{"formula": "an O vacancy near the interface of Al2O3 on 4H-SiC(0001)", "case": "4.8 Å into the amorphous Al2O3 from interface 1, the Si face, (0001), of 4H-SiC against Al2O3, at a site bonded to 4 Al", "xc": "HSE06", "remark": "one site in one model", "net spin moment (charge state +2) [μB]": 0.00, "shortest distance across the vacancy, Al-Al (charge state +2) [Å]": 2.89}